Calculated properties

compound & symmetry & system & theory & remark & result \\
\hline
W & Im-3m & Y on W's site at the 1/2⟨111⟩ edge dislocation, Burgers vector 1/2⟨111⟩, line along ⟨112⟩, glide plane (110), one defect per 7.7 Å of line & PBEsol & - & nearest-neighbor distance of Y at the dislocation core 2.81 Å; q_Löwdin(Y) at the dislocation core -0.26 e; distance of the lowest-energy site from the dislocation core centre 1.7 Å; percentage excess in Voronoi volume at its preferred site in the pristine core 16.7 % \\
added Y atom in a-SiO2 & - & charge +1, mean over cells' lowest sites & r2SCAN & this method missed its lab check; a learned potential made the glass & separation of the yttrium atom from its closest neighbor 2.02 Å \\
Y dissolved interstitially in amorphous silicon nitride SiN:H with 20% H & - & charge +2, mean over cells' lowest sites & r2SCAN & this method missed its lab check; the glass is a bond-switching model; charge or spin leaves the guest in some cells & separation of the yttrium atom from its closest neighbor 2.30 Å \\
an extra Y atom in amorphous Si4O5N2 & - & charge +2, mean over cells' lowest sites & r2SCAN & this method missed its lab check; a learned potential made the glass & separation of the yttrium atom from its closest neighbor 2.13 Å \\